First-principles data

r2SCAN+D4 predicts that HfS2 (#186) has a computed E_gap of 1.52 eV. When HfS2 (C6) is measured, the band gap is 1.96 eV (indirect).
r2SCAN+rVV10 gives Sn6Mg2Na4B9N9Se16 (#187) a density ρ of 4.28 g/cc, a decomposition energy (negative if stable) of 40 meV/atom and an atomization energy per atom of 4.75 eV per atom.
r2SCAN+rVV10 predicts that Zn4GeTe5 (P3m1) has an average volume per atom of 28.0 A^3/atom.
DFT-HSE06 gives AlGaCuLiS4 (#82) a computed E_gap of 3.50 eV.
the study of adsorption in HSE06 (starting from r2SCAN+rVV10's structures) predicts that an In7TlP8(0 1 0) slab (#42) (remark: on one of two sides that nearly tie) has a ΔE_O* (HSE06) of 0.99 eV, a ΔE_S* (HSE06) of -0.05 eV and a HSE06 adsorption energy of O relative to that of S of 1.04 eV.
HSE06 (on a learned potential's structures, which DFT didn't relax again where its forces were small, with any size correction from that potential's own relaxations, and in HSE06's lattice) predicts that pyrochlore Ca2Sb2O7 (ion: O, by: vacancy, directions: 1) (remark: here with no correction for the supercell's size) has an Em(V_O) along the lowest-barrier path (HSE06) of 4.42 eV.
DFT-r2SCAN gives Al8Nb3Ti (#139) (remark: the magnetic order is undecided) a largest atomic magnetic moment of 0.38 Bohr magnetons, a μ_0M_s of 0.02 T, a magnitude of the spin polarization at the Fermi level of 11 % and an energy by which FM order is favored over the best competing order of 0.0 meV per magnetic atom.
DFT-r2SCAN predicts that PtIrMo3B3 (#160) has a modulus of rigidity of 74 GPa and a Young's modulus of 201 GPa.